Computed values

According to r2SCAN, Ta2CoAgCu4 (P21/m) (2 + 2 superlattice) has a mean Co–neighbor distance (12 nearest neighbors) of 2.613 Å and a mean Ag–neighbor distance (12 nearest neighbors) of 2.750 Å.